DFT results

MgZn3Se4 (space group P3m1) was studied in DFT-PBE, where its m_e* equals 0.11 m0.